DFT results

Calculations on a Ga-on-Sb antisite defect in zinc-blende GaSb (space group F-43m, no. 216) (at the allowed chemical potentials that minimize its formation energy) with r2SCAN+rVV10 with HSE06 band edges (remark: further charges may be stable) yield a midgap formation energy of 0.55 eV.
Calculations on a vacant Sc site in cubic ScN (at the allowed chemical potentials that minimize its formation energy) with r2SCAN with HSE06 band edges (remark: further charges may be stable) yield a midgap formation energy of 5.78 eV.
With DFT-HSE06, we obtain for a vacant O site in monoclinic Li3NbO4 (space group P2/c, no. 13) (4g site at (0.26, 0.14, 0.02)) a (+/2+) thermodynamic transition level above the valence band edge of 3.85 eV and a (+/2+) thermodynamic transition level below the conduction band edge of 1.63 eV.
With r2SCAN+rVV10 with HSE06 band edges, we obtain for a substitutional O impurity at the Se site in CdI2-type ZrSe2 (at the allowed chemical potentials that minimize its formation energy) a midgap formation energy of 0.69 eV.
With DFT-r2SCAN, we obtain for Mn diffusing interstitially in Si (diamond-cubic, 1+ charge state, unpaired electrons: 4) an E_mig for diffusion in three dimensions of 0.62 eV.
Calculations on monoclinic AgSbCl6 (space group C2/m, no. 12) with r2SCAN+rVV10 yield a calculated min. direct gap of 1.25 eV and a calculated SOC-corrected band gap of 1.10 eV.
With DFT-r2SCAN, we obtain for the (100) surface plane of filled beta-Mn-type Mo3Pd2N (Mo termination above Pd) a tensile surface stress τ averaged over in-plane directions of 1.7 N/m.
Calculations on a vacant O site in beta-BeO with r2SCAN with HSE06 band edges (remark: further charges may be stable) yield a number of singly occupied orbitals in the +2 charge state of 0.00, a number of singly occupied orbitals in the +1 charge state of 1, a number of singly occupied orbitals in the 0 charge state of 0.00 and a number of singly occupied orbitals in the -2 charge state of 0.00.